Computed values

## α-Si3N4, Ir(Si), on the 6c site with 4 N neighbours at a mean 1.74 Å
G0W0@r²SCAN + r²SCAN relaxation energies results
remark: not converged with the cell's size; spin-orbit coupling matters here, and is left out; less sure for a partly filled d or f shell; a charge may not be stable; the carriers may be the host's own; the host's gap may be too narrow; not checked against measurements
ε(+2/+1) − Ev: -0.12 eV

## wurtzite AlN, Pd(i)
HSE06 results
remark: a lower state may be missing; less sure for a partly filled d or f shell; the host's gap may be too narrow; this method missed its lab check
ε(+2/+1) − Ev: 1.32 eV
Ec − ε(+2/+1): 4.28 eV
ε(+1/0) − Ev: 1.79 eV
Ec − ε(+1/0): 3.81 eV

## cubic diamond (C), Cr(i)
r²SCAN with HSE06 band edges results
remark: a lower state may be missing; less sure for a partly filled d or f shell; a charge may not be stable; the host's gap may be too narrow
ε(-1/-2) − Ev: 5.25 eV
Ec − ε(-1/-2): 0.05 eV

## an adatom of O on free-standing monolayer WSe2 (2H) under 4% biaxial tension
r²SCAN+rVV10 results
remark: depends on the cell's size; the same atoms are lower as another defect; such values missed their lab check
ε(0/-1) − Ev: 1.36 eV
Ec − ε(0/-1): -0.24 eV
ε(0/-1) vs. vacuum: -4.05 eV

## o-HfO2 (#29), K(i)
DD-RSH-CAM results
remark: the carriers may be the host's own; a lower state may be missing; this method missed its lab check
ε(+1/0) − Ev: 5.55 eV
Ec − ε(+1/0): 1.55 eV

## adsorbed F atom (F_ad) on free-standing monolayer 1T-HfS2
dielectric-dependent range-separated hybrid r²SCAN results
remark: a shallow level, mostly set by the cell's size; depends on the cell's size; one charge is never the lowest in HSE06 (negative U); such values missed their lab check
ε(0/-1) − Ev: 0.67 eV
Ec − ε(0/-1): 2.38 eV
ε(0/-1) vs. vacuum: -6.82 eV

## beta-Ga2O3 (#12), Bi(Ga), on the 4i site with 6 O neighbours at a mean 2.00 Å
HSE06 results
remark: spin-orbit coupling matters here, and is left out; a charge may not be stable; the host's gap may be too narrow
ε(+2/+1) − Ev: 2.01 eV
Ec − ε(+2/+1): 2.21 eV
ε(+1/0) − Ev: 2.10 eV
Ec − ε(+1/0): 2.13 eV

## alpha-Al2O3 (#167), Ir(Al), net spin 2 μB at charge +2 and 1 μB at charge +1
HSE06 results
ε(+2/+1) − Ev: 1.11 eV
Ec − ε(+2/+1): 7.01 eV

## diamond cubic Si, Cl(i)–V(Si) complex, net spin 1 μB at charge +2 and 0 μB at charge +1
HSE06 results
remark: may be a broken-symmetry spin state
ε(+2/+1) − Ev: 0.17 eV
Ec − ε(+2/+1): 0.97 eV

## wurtzite GaN (P63mc), Ge on Ga's site next to interstitial H, in its lowest form at each charge
r²SCAN results
remark: the pair may not be bound; not checked against measurements
ε(+2/0) − Ev: 1.65 eV
pressure coefficient of ε(+2/0) − EV: -16 meV/GPa
pressure coefficient of EC − ε(+2/0): 52 meV/GPa

## Hf on W's site beside an adatom of H in free-standing monolayer 2H-WS2
dielectric-dependent range-separated hybrid r²SCAN results
remark: the same atoms are lower as another defect; such values missed their lab check
ε(0/-1) − Ev: 1.16 eV
Ec − ε(0/-1): 1.77 eV
ε(0/-1) vs. vacuum: -5.27 eV

## Al on S's site in free-standing monolayer 2H-MoS2
dielectric-dependent range-separated hybrid r²SCAN results
remark: such values missed their lab check
ε(+1/0) − Ev: 0.72 eV
Ec − ε(+1/0): 2.03 eV
ε(+1/0) vs. vacuum: -5.93 eV
ε(0/-1) − Ev: 1.96 eV
Ec − ε(0/-1): 0.80 eV
ε(0/-1) vs. vacuum: -4.70 eV